DFT (r2SCAN) run on Nb2VB6 (P6/mmm) finished: DOS at the Fermi level = 0.35 per eV per atom